First-principles data

r2SCAN meta-GGA predicts that BaMg3 in Fm-3m has an imaginary part of the interband dielectric function at 3 eV of 8.3 and an imaginary part of the interband dielectric function at 5 eV of 2.3.